Simulation summary

compound & space group & system & method & remark & result \\
\hline
Au$_{3}$In$_{5}$Sb & Imm2 & - & DFT-PBEsol & - & cell volume per atom 23.7 Å3/atom \\
RbSnCl3 & P21/m & (001) surface, 7.8 Å film & DFT-PBEsol & - & surface energy γ 0.07 J/m2 \\
TaB$_{2}$(100) surface & I4$_{1}$/amd & 4.8 Å thick & hybrid DFT (HSE06) & - & density of states N(E) averaged over approximately E$_{F}$ ± 0.2 eV 0.260 states/eV per atom \\
Al$_{2}$NP(110) surface & Pmc2$_{1}$ & 6.0 Å thick & hybrid DFT (HSE06) & - & theoretical minimum direct band gap 3.074 eV \\
VW$_{3}$CN$_{3}$(11$\bar{2}$0) surface & P3m1 & 7.1 Å thick & mBEEF & doubtful: it includes the strain energy of another functional's geometry & surface energy γ 2.51 J/m2 \\
KNa$_{2}$ScBr$_{6}$ & R3 & Ti$_{\mathrm{Sc}}$, substituted fraction x = 1/4 & r2SCAN+D3(BJ)-ATM & - & M$_{tot}$ per cell 1 μB; maximum atom-resolved spin moment 0.928 μB \\
NaBC & P-6m2 & - & hybrid DFT (HSE06) & - & arithmetic mean of the Voigt and Reuss shear moduli 114.9 GPa; aggregate Young's modulus Y (VRH) 272.4 GPa; elastic constant C$_{11}$ 517.3 GPa; elastic constant C$_{12}$ 78.27 GPa; elastic constant C$_{13}$ 1.32 GPa; elastic constant C$_{33}$ 229.6 GPa \\
Y$_{2}$Pt$_{6}$P(0001) surface & R$\bar{3}$m & 11.3 Å thick & DFT (r2SCAN) & - & average nearest-neighbor distance ⟨d$_{NN}$⟩ 2.480 angstrom; film thickness (nucleus to nucleus) 8.976 angstrom; minimum nearest-neighbour distance 2.346 angstrom \\
La$_{3}$Au$_{8}$In$_{3}$ & C2/m & neutral V$_{\mathrm{Au}}$ (6-fold site), 28-atom cell, μ$_{i}$ = μ$_{i}$(pure element) & mBEEF & doubtful: it includes the strain energy of another functional's geometry & defect formation energy 1.33 eV \\
Zn$_{5}$Se$_{3}$Te$_{2}$(11$\bar{2}$0) surface & R3m & 6.2 Å thick & hybrid DFT (HSE06) & - & ionisation energy 6.02 eV \\
IrPt4 & I4/m & - & PET-OMat-S (machine-learned potential) & - & cell volume per atom 15.4 Å3/atom \\
GaAl$_{4}$N$_{5}$(100) surface & I$\bar{4}$ & 7.0 Å thick & hybrid DFT (HSE06) & - & conduction band minimum below the vacuum level 4.85 eV \\